First-principles data

Formula  System  Theory  Remark  Result
Mo(110) with 0.9 I/nm² on the terrace  etch step *Mo + *I → MoI(g) (the Mo is an adatom, and takes I from the terrace), 1.12 nm² surface cell  RPBE//r²SCAN+rVV10  not checked against measurements; the open-shell product is less sure  E_rxn to the isolated products 5.04 eV; reaction energy of the product desorption step 4.87 eV
dimerized Si(100)-(2×1) surface saturated with one H atom per dimer atom  reaction Si-H* + GeH4 → Si-GeH3* + H2, 1.18 nm² supercell  HSE06-D3(BJ)//r²SCAN+rVV10  not checked against measurements  reaction energy (from the separated reactants to the separated products, with the product in its lowest form found) -0.40 eV
bare Ge(100), with buckled dimers (p(2×2))  reaction AsH3 → AsH2* + H*, 1.28 nm² cell  r²SCAN+rVV10  not checked against measurements  final-state energy with products adsorbed, relative to reactants at infinite separation -1.56 eV
decomposition of surface-bound CH2OH to surface-bound HCHO and hydrogen adatom on Rh(211)  -  RPBE//rev-vdW-DF2  not checked against measurements  reaction energy E_rxn, non-interacting separate adsorbates -0.24 eV
bare Ru(0001)  reaction Ru(EtCp)(dmpd) → C14H19Ru* + H* (by C-H scission; Ru(EtCp)(dmpd) = (2,4-dimethylpentadienyl)(ethylcyclopentadienyl)ruthenium) at a full inhibitor layer of bis(dimethylamino)dimethylsilane (bound by SiMe2(NMe2)2 → SiC6H17N2* + ½ H2; 1.9 per nm²), 1.57 nm² cell  optB88-vdW//r²SCAN+rVV10  not checked against measurements; the inhibitors move aside, over an unknown barrier  final-state energy with products adsorbed, relative to reactants at infinite separation -0.42 eV
decomposition of surface-bound BH2Cl to surface-bound BHCl and hydrogen adatom on Ir(111)  -  r²SCAN+rVV10//rev-vdW-DF2  not checked against measurements  reaction energy E_rxn, non-interacting separate adsorbates 0.00 eV
cleavage of iodine from surface-bound SiCl2I2, with SiCl2I and I both staying adsorbed, on Mo3Si(110) terminated by silicon  -  rev-vdW-DF2  not checked against measurements  reaction energy E_rxn, non-interacting separate adsorbates -0.43 eV
a-SiO2 with an OH site density of 4.1 sites/nm²  reaction O-H* + Hf(NMe2)4 → O-Hf(NMe2)3* + HNMe2 (Hf(NMe2)4 = tetrakis(dimethylamido)hafnium) at a full inhibitor layer of 1,2,4-triazole (bound by triazole + OH* → C2H2N3* + H2O; 3.4 per nm²), 1.45 nm² supercell  ωB97M-V//r²SCAN+rVV10  not checked against measurements; one patch of a glass that a learned potential made; other bonds change too; the slab has a lower form  final-state energy with products adsorbed, relative to reactants at infinite separation -2.31 eV; overall energy change of reaction from isolated reactants to isolated products -1.81 eV
decomposition of chemisorbed or physisorbed SiFCH3 to surface-bound SiCH3 and F on Co/Si-terminated CoSi(100)  -  r²SCAN+rVV10//rev-vdW-DF2  not checked against measurements; the slab's lower magnetic state isn't used  reaction energy E_rxn, non-interacting separate adsorbates 0.14 eV
clean W(110) surface  reaction C2H5S* → C2H4 + SH* at a full inhibitor layer of diethyl sulfide (bound by Et2S → C2H5S* + C2H5*; 2.7 per nm²), 1.48 nm² supercell  optB88-vdW//r²SCAN+rVV10  r2SCAN+rVV10 missed its lab check on layers' densities and losses  ΔE_rxn (separated products) 1.65 eV
amorphous Si3N4 with 4.3 NH2 and 4.3 NH per nm²  reaction N-[C2H6ClSi]* + Hf(NMe2)4 → N-Hf(NMe2)3* + [C2H6ClSi]NMe2 (Hf(NMe2)4 = tetrakis(dimethylamido)hafnium) at a full inhibitor layer of dichlorodimethylsilane (bound by SiMe2Cl2 + H* → SiC2H6Cl* + HCl; 2.6 per nm²), less one molecule per cell,, 1.16 nm² cell  ωB97M-V//r²SCAN+rVV10  not checked against measurements; its edge-sharing tetrahedra may be unusually reactive; one patch of a glass that a learned potential made; the slab has a lower form  final-state energy with products adsorbed, relative to reactants at infinite separation 1.27 eV; overall energy change of reaction from isolated reactants to isolated products -0.26 eV
the reaction TiCl4* + AlCl2* → AlCl3* + TiCl3* on Al-terminated γ-TiAl(110)  -  r²SCAN+rVV10//rev-vdW-DF2  this method puts whole depositions too far uphill; the energy of spin polarization is rev-vdW-DF2's; the slab's lower magnetic state isn't used  reaction energy E_rxn, non-interacting separate adsorbates 0.35 eV
reaction Ti(N(CH3)2)2* → Ti(CH3NCH2)(N(CH3)2)* + H* on Si-terminated C49-TiSi2(021) (axes a < c < b)  -  r²SCAN+rVV10//rev-vdW-DF2  this method puts whole depositions too far uphill  reaction energy E_rxn, non-interacting separate adsorbates -0.10 eV
the reaction CH3CHC* → CH2CHC* + H* on Si-terminated tetragonal MoSi2(112)  -  rev-vdW-DF2  not checked against measurements; the surface itself rearranges  reaction energy E_rxn, non-interacting separate adsorbates -0.50 eV
cleavage of hydrogen from surface-bound CH2NCH, with CHNCH and H both staying adsorbed, on CoSi2(111) terminated by silicon  -  r²SCAN+rVV10//rev-vdW-DF2  not checked against measurements  reaction energy E_rxn, non-interacting separate adsorbates 0.10 eV
the reaction CHCHCHCHCHO* → CHCHCHCCHO* + H* on Cu(111)  -  rev-vdW-DF2  not checked against measurements  reaction energy E_rxn, non-interacting separate adsorbates 0.50 eV
stepped Si(001)-(2×1) (rebonded SB steps, otherwise clean)  reaction Br* + H* → HBr(g) (recombinative desorption) at two neighbouring rebonded atoms at a step's foot (Ge-Br and Ge-H), 4.73 nm² surface cell  rev-vdW-DF2//r²SCAN+rVV10  not checked against measurements; a structure isn't fully relaxed; the steps were kept buckled, though a level form with spins is lower in some methods  energy of reaction to the separated products 1.97 eV
monoclinic HfO2(-111) ALD starting surface with 2.3 terminal hydroxyls and 2.3 bridging hydroxyls (OH) per nm²  reaction O-Hf(NMe2)3* + O3 → O-Hf(NMe2)2(NMeCH2-OOOH)* (oxidant's insertion; following O-H* + Hf(NMe2)4 → O-Hf(NMe2)3* + HNMe2; the grafted Hf is bonded to two O of the surface), 1.31 nm² surface cell  HSE06-D3(BJ)//r²SCAN+rVV10  not checked against measurements  E_rxn (product vs. separated reactants) -2.44 eV
reaction Ni(iPr-amd)* + H* → Ni* + HiPr-amd* on Si-terminated NiSi2(111)  HiPr-amd: N,N'-diisopropylacetamidine, iPr-amd: N,N'-diisopropylacetamidinate  r²SCAN+rVV10//rev-vdW-DF2  this method puts whole depositions too far uphill  reaction energy E_rxn, non-interacting separate adsorbates 0.83 eV
decomposition of chemisorbed or physisorbed SiF3N(CH3)2 to surface-bound SiF2N(CH3)2 and F on Ni/Si-terminated NiSi(111)  -  rev-vdW-DF2  not checked against measurements  reaction energy E_rxn, non-interacting separate adsorbates -1.30 eV
conversion of adsorbed AlH(CH3)2 and adsorbed RhCl(CO)2 into adsorbed AlH(CH3)2Cl and adsorbed Rh(CO)2 on Al/Rh-terminated RhAl(110)  -  rev-vdW-DF2  this method puts whole depositions too far uphill; a bond is so stretched that an adsorbate may be little more than its pieces  reaction energy E_rxn, non-interacting separate adsorbates -0.78 eV
transfer of one hydrogen atom from adsorbed Mo(NH)Cl to the Mo/N-terminated β-Mo2N(001) surface to leave adsorbed MoNCl  -  rev-vdW-DF2  this method puts whole depositions too far uphill  reaction energy E_rxn, non-interacting separate adsorbates 0.04 eV
reaction RuF4* → RuF3* + F* on Al-terminated RuAl(100) precovered with 5.6 CH3 per nm²  surface cell area 1.07 nm²  r²SCAN+rVV10//rev-vdW-DF2  this method puts whole depositions too far uphill; the layer rearranges into a higher form than its reference, and a lower one may exist  reaction energy E_rxn, non-interacting separate adsorbates -1.18 eV